crystal & symmetry & system & method & remark & result \\
\hline
Na3BrI2 & Cm & Cm order with 50% unlike pairs & PET-OMat-S (machine-learned potential) & - & formation energy -1.43 eV/atom \\
Mn$_2$Mo$_3$Ni$_3$Pt$_2$ & P4/mmm & lattice fixed to that of Mn$_2$Fe$_3$Pt$_2$Ni$_3$ & r2SCAN & doubtful & calculated electronic band gap 0.00 eV \\